compound	space group	functional	mean atomic volume [A^3/atom]
Tl2Sb3Te6	R-3m	r2SCAN+rVV10	32.7
Ag₂ZnGeSe₂S₂	Pmn2₁	r²SCAN	23.2
Sr₃Zn₂P₄	C2/m	r²SCAN	22.9
Ba₂Ru₃O₁₀	C2/m	r²SCAN	13.0